DFT results

compound; space group; method; remark; result
RbRhIrSb2; I-4m2; r²SCAN+rVV10; -; "interband part of Im ε(ω) at a photon energy of 3 eV 7.4; interband part of Im ε(ω) at a photon energy of 5 eV 7.4"
CsCuPS3; P21/c; r²SCAN+rVV10; -; "mean atoms-in-molecules (AIM) charge on Cs 0.83 e; mean atoms-in-molecules (AIM) charge on Cu 0.45 e; mean atoms-in-molecules (AIM) charge on P 1.26 e; mean atoms-in-molecules (AIM) charge on S -0.85 e"
NiPd5; P4/mmm; r2SCAN; -; "mean atoms-in-molecules (AIM) charge on Ni 0.35 e; mean atoms-in-molecules (AIM) charge on Pd -0.07 e"
Y2ZrGa9; P4/mmm, no. 123; r2SCAN; metallic, and in good metals electrons carry most of the heat; "B/G 2.09; longitudinal wave velocity 4.46 km s⁻¹; transverse elastic wave velocity v_t 2.41 km s⁻¹; average sound velocity 2.69 km s⁻¹; θ_Debye 304 K; amorphous limit of the lattice thermal conductivity 0.74 W/(m K)"
Rb2LiCeI6; Fm-3m, no. 225; r²SCAN+U; -; occupied I 5p band center relative to the valence band maximum -1.64 eV
Sc3Hf3NbN8; R-3m, no. 166; r2SCAN; -; "free-carrier plasma frequency 4.68 eV; Fermi-surface rms average of v_F 8.05 ×10⁵ m/s; ρ_0 × λ 18.2 ×10⁻¹⁶ Ω m²; ħω_p,min 4.66 eV; largest principal plasma frequency 4.72 eV; resistivity–mean free path product along the best axis 17.7 ×10⁻¹⁶ Ω m²"
NaCrHfS4; P2/m, no. 10; r²SCAN shifted to the HSE06 gap; -; "static refractive index n(0) 2.55; electronic part of the relative permittivity (ε_el) 6.53; refractive index at 589 nm 2.91; Δn (long-wavelength limit) 0.391; Δn at 589 nm 0.739; direct absorption onset at α = 1 μm⁻¹ 2.28 eV"
Zr2CoP; Amm2, no. 38; r2SCAN; -; magnetization M 0.00 Bohr magnetons per atom
V2Ni5Rh2; P-1, no. 2; r2SCAN; -; "unscreened Drude plasma frequency ħω_p 3.36 eV; smallest principal value of unscreened ħω_p 2.61 eV; ħω of the lowest plasmon 11.34 eV; plasmonic figure of merit −ε′/ε″ at 633 nm 0.24; solar absorptance at zero transmittance 29 %; VLT (10 nm film) 11 %"
TiIrAl; P-62m; r2SCAN; -; theoretical E_g 0.00 eV
BeCN2; Cm; r²SCAN+rVV10; -; "mean Bader basin volume V_Bader of Be 1.6 Å^3; mean Bader basin volume V_Bader of C 5.0 Å^3; mean Bader basin volume V_Bader of N 14.5 Å^3"
InSn2Se3; Immm, no. 71; r²SCAN+rVV10; -; "occupation n_5s per In atom 1.5; mean energy of the filled indium 5s states measured from the Fermi level -4.40 eV; occupation n_5p per In atom 1.4; occupation n_5s per Sn atom 1.9; mean energy of the filled tin 5s states measured from the Fermi level -6.22 eV; occupation n_5p per Sn atom 1.8"